Computed values

Q: What does PET-OMAD-S (machine-learned potential) give for a (001) slab of TaNb2C3 (#71) (film thickness 14.3 Å)?
A: The specific surface energy is 3.14 J/m2.

Task: estimate the DFT (LDA) result for a (11-20) slab of CdHgZnS3 (#156) (film thickness 8.2 Å) (remark: doubtful: it includes the strain energy of another functional's geometry).
Answer: specific surface energy 0.42 J/m2

Q: What does DFT (PBE) give for a (010) slab of rhodium monosilicide (#14) (film thickness 6.9 Å)?
A: The specific surface energy is 1.68 J/m2.

Task: estimate the DFT (PBEsol) result for a (010) slab of TiTaAl6 (#12) (film thickness 7.6 Å).
Answer: specific surface energy 2.09 J/m2

Task: estimate the DFT (PBEsol) result for a (110) slab of Ni3Al4 (#12) (film thickness 7.2 Å).
Answer: specific surface energy 1.69 J/m2

Q: What does LDA (VWN) give for the (100) surface of MnP-type NiSi (Pnma) (10.2 Å film) (remark: doubtful: it includes the strain energy of another functional's geometry)?
A: The specific surface energy is 2.59 J/m2.

Q: What does DFT (PBE) give for a (100) slab of Sc4AlN5 (#12) (film thickness 18.2 Å)?
A: The specific surface energy is 3.31 J/m2.

Task: estimate the DFT (PBE) result for the (0001) surface of hexagonal WSi2 (P6422) (4.4 Å film).
Answer: specific surface energy 2.06 J/m2

Q: What does PET-OMat-S (machine-learned potential) give for a (100) slab of Li2CrF6 (#136) (film thickness 9.1 Å)?
A: The specific surface energy is 0.79 J/m2.

Task: estimate the DFT (LDA) result for a (110) slab of vanadium mononitride (#216) (film thickness 4.6 Å).
Answer: specific surface energy 2.01 J/m2

Task: estimate the SevenNet-l3i5 (machine-learned potential) result for a (110) slab of MnCoAl2 (#123) (film thickness 4.0 Å).
Answer: specific surface energy 1.88 J/m2

Task: estimate the PET-MAD-S 1.6 (machine-learned potential) result for the (100) surface of Cd2SSe (Pmn21) (4.2 Å film).
Answer: specific surface energy 0.33 J/m2